We ran a mean-field microkinetic model on rev-vdW-DF2 (worse than guessing on published processes) on Rh thermal ALD process [RhCl(PF3)2]2/NH3 on Rh(211) (doses: 10 Pa for 2 s then 100 Pa for 10 s, with 5 s purges) (remark: this model missed its lab check; every site acts as a step edge in the model; unlimited, CVD-like growth from an endless supply of gas, with solid Rh2P favoured) and found that its net Rh growth per cycle (400 °C) is 15 atoms/nm².